Simulation summary

We ran DFT-r2SCAN on vacancy-assisted Sb migration in Ti2CN (I41/amd, tetragonal) (ordered compound, not a random alloy, X_Ti–V_Ti pair (X = migrating atom)) (remark: not checked against measurements) and found that its Eb(solute–vacancy), with Eb > 0 for attraction is 0.46 eV.
We ran RPBE on r2SCAN geometries on vacancy-assisted Be migration in Ti3SiC2 (P63/mmc, hexagonal) (occupying the Si lattice site, associated with a missing Si atom) (remark: not checked against measurements) and found that its Eb(solute–vacancy), with Eb > 0 for attraction is -0.01 eV.
When Hf migration by the vacancy mechanism in Ti2AlC (P63/mmc) (on Al's site, paired with a vacancy of Al) is calculated with PBEsol on r2SCAN geometries (remark: not checked against measurements), the Eb(solute–vacancy), with Eb > 0 for attraction is 0.02 eV.
When vacancy-assisted Pt migration in ZrSi2 (Cmcm, orthorhombic) (on Si's site, paired with a Si vacancy, axes c < a < b) is calculated with optB86b-vdW on r2SCAN geometries (remark: not checked against measurements), the Eb(solute–vacancy), with Eb > 0 for attraction is -0.24 eV.
When vacancy-assisted Pd migration in Ni3Si (Pm-3m, cubic) (occupying the Ni lattice site, associated with a missing Ni atom) is calculated with RPBE on r2SCAN geometries (remark: not checked against measurements), the Eb(solute–vacancy), with Eb > 0 for attraction is 0.20 eV.
When vacancy-assisted Ta migration in Nb2N (P-31m, trigonal) (occupying the Nb lattice site, associated with a missing Nb atom) is calculated with DFT-r2SCAN (remark: not checked against measurements), the Eb(solute–vacancy), with Eb > 0 for attraction is 0.03 eV.
We ran DFT-r2SCAN on vacancy-assisted Pt migration in NiSi2 (Fm-3m, cubic) (occupying the Si lattice site, associated with a missing Si atom) (remark: not checked against measurements; a lower, disordered structure isn't counted; may not be converged with the cell's size) and found that its Eb(solute–vacancy), with Eb > 0 for attraction is -0.24 eV.
We ran DFT-r2SCAN on vacancy-assisted Na migration in TaN (P-62m, hexagonal) (occupying the Ta lattice site, associated with a missing Ta atom) (remark: not checked against measurements; may not be converged with the cell's size) and found that its Eb(solute–vacancy), with Eb > 0 for attraction is -0.55 eV.
We ran PBEsol on r2SCAN geometries on vacancy-assisted Os migration in NbC (Fm-3m, cubic) (occupying the Nb lattice site, associated with a missing Nb atom) (remark: not checked against measurements; the ideal crystal is unstable in this method) and found that its Eb(solute–vacancy), with Eb > 0 for attraction is 0.28 eV.
When vacancy-assisted Ag migration in NbN (P-6m2, hexagonal) (occupying the N lattice site, associated with a missing N atom) is calculated with PBEsol on r2SCAN geometries (remark: not checked against measurements; the host rearranges differently round the pair and the lone vacancy), the Eb(solute–vacancy), with Eb > 0 for attraction is 0.81 eV.
We ran optB86b-vdW on r2SCAN geometries on vacancy-assisted Sn migration in RhSi (Pnma, orthorhombic) (Si sublattice, paired with V_Si, lattice parameters b < a < c) (remark: not checked against measurements) and found that its Eb(solute–vacancy), with Eb > 0 for attraction is 0.30 eV.
We ran DFT-r2SCAN on vacancy-assisted Cr migration in Ta2C (P-3m1, trigonal) (occupying the Ta lattice site, associated with a missing Ta atom) (remark: not checked against measurements) and found that its Eb(solute–vacancy), with Eb > 0 for attraction is 0.33 eV.
When Ir migration by the vacancy mechanism in HfN (Fm-3m) (on N's site, paired with a vacancy of N) is calculated with DFT-r2SCAN (remark: not checked against measurements), the Eb(solute–vacancy), with Eb > 0 for attraction is 0.02 eV.
When Be migration by the vacancy mechanism in ScAl (Pm-3m) (on Al's site, paired with a vacancy of Al) is calculated with RPBE on r2SCAN geometries (remark: not checked against measurements), the Eb(solute–vacancy), with Eb > 0 for attraction is -0.05 eV.
When vacancy-assisted Na migration in V2N (P-31m, trigonal) (occupying the V lattice site, associated with a missing V atom) is calculated with optB86b-vdW on r2SCAN geometries (remark: not checked against measurements), the Eb(solute–vacancy), with Eb > 0 for attraction is 0.88 eV.
We ran DFT-r2SCAN on vacancy-assisted Rh migration in Mo3Si (Pm-3n, cubic) (occupying the Mo lattice site, associated with a missing Mo atom) (remark: not checked against measurements) and found that its Eb(solute–vacancy), with Eb > 0 for attraction is 0.78 eV.